{"compound": "Si(110) with adsorbed H covering the rest of the surface", "system": "band of the symmetric As-H stretch of AsH2 bonded to Ge (mixed with the Si-H stretch of SiH bonded to three Si; one mode per cell) at the reacting site after the step AsH3(g) → AsH2* + H* (at two bonded surface atoms (bare Ge and bare Ge)), 1.3 nm² cell", "method": "PBEsol", "remark": "the product may have lower forms", "mean length of the bonds involved in the stretch [Å]": 1.534}
{"compound": "pristine (010) facet of Pnma NiSi (smallest lattice constant b)", "system": "C atom (bonded to H, 2 C and Ru, and to Ni of the surface) of intact adsorbed Ru(EtCp)2, coverage 0.44 per nm²", "method": "r²SCAN ΔSCF on r²SCAN+rVV10 geometries", "remark": "not checked against measurements; the thin slab distorts; the surface is metastable, as it has a lower form; partly dissociated, with a bond stretched by over 18%", "carbon 1s core-electron binding energy plus the adsorbate-free surface's work function, relative to C bonded to H, 2 C and Ru in gas-phase bis(ethylcyclopentadienyl)ruthenium(II) (1.43, 1.43 and 2.18 Å from its heavy neighbours) [eV]": -0.55, "initial-state part of the C 1s shift (relative to C bonded to H, 2 C and Ru in gaseous Ru(EtCp)2, 1.43, 1.43 and 2.18 Å from its heavy neighbours, after adding the adsorbate-free surface's work function) [eV]": 1.92, "final-state (screening) part of the C 1s shift (relative to C bonded to H, 2 C and Ru in gaseous Ru(EtCp)2, 1.43, 1.43 and 2.18 Å from its heavy neighbours, after adding the adsorbate-free surface's work function) [eV]": -2.47}
{"compound": "polar orthorhombic (Pca21) HfO2 with Ba on 6.25% of the cation sites and W on 6.25% of the cation sites", "system": "stress-free, one quasi-random Hf28Ba2W2O64 cell, uniform polarization reversal with oxygen crossing the cation planes, through Pbcm", "method": "r²SCAN+rVV10", "remark": "not checked against measurements", "ferroelectric switching barrier [meV per formula unit]": 124.6, "ΔE between final and initial polarization states, E_final − E_initial, with dopants kept on their original sites [meV per formula unit]": 1.9, "spontaneous polarization Ps (half the switched charge along c) [μC cm⁻²]": 73.9}
{"compound": "gaseous ZrCpCl3", "system": "name: trichloro(cyclopentadienyl)zirconium", "method": "G0W0@ωB97X-D3(BJ)//ωB97X-D3(BJ)", "remark": "not checked against measurements", "negative of the energy of occupied level 7 relative to vacuum, counted from the highest, degenerate levels grouped [eV]": 14.4, "negative of the energy of occupied level 8 relative to vacuum, counted from the highest, degenerate levels grouped [eV]": 14.8, "negative of the energy of occupied level 9 relative to vacuum, counted from the highest, degenerate levels grouped [eV]": 18.5, "negative of the energy of occupied level 10 relative to vacuum, counted from the highest, degenerate levels grouped [eV]": 19.0, "negative of the energy of occupied level 11 relative to vacuum, counted from the highest, degenerate levels grouped [eV]": 23.6, "negative of the energy of occupied level 12 relative to vacuum, counted from the highest, degenerate levels grouped [eV]": 24.0}
{"compound": "wurtzite AlN", "space_group": "P63mc", "system": "Hf on Al's site next to Si on Al's site, charge +1, spin 1/2, about C1 symmetry, nucleus: Al with 4 N at 1.87 to 1.90 Å, 3.03 Å from the atom with the most spin", "method": "DD-PBE0 on HSE06 geometries", "remark": "sensitive to the k-mesh", "²⁷Al quadrupolar coupling constant [MHz]": -3.71, "N↑ − N↓ in the atom's Voronoi cell [electrons]": 0.015}
{"compound": "Zr transport along the (10-11)/[1-210] symmetric tilt grain boundary in hexagonal close-packed Ru", "method": "r2SCAN", "remark": "this method missed its lab check", "solute segregation energy from the preferred site in bulk ruthenium (negative for binding) [eV]": -0.59}
{"compound": "gas-phase dissociative electron attachment e⁻ + BMe2(Me-amd) → BMe(Me-amd)⁻ + CH3", "system": "Me-amd: N,N'-dimethylacetamidinato", "method": "CCSD(T)//ωB97X-D3(BJ)", "remark": "not checked against measurements", "thermochemical threshold at 0 K [eV]": 3.23}
{"compound": "rhombohedral Ga1 In1 O4 Zn1", "space_group": "#160", "system": "Pb_Ga defect, ordered model, charge +1", "method": "PBEsol (partly with r²SCAN force constants) + T-matrix", "remark": "not checked against measurements; the defect's scattering is probably a little low; a charged defect's resonance can depend on the cell's size; the real, disordered material conducts heat much less well", "lowest resonant phonon-scattering frequency, sharp or broad, from the scattering phase shifts [THz]": 2.3}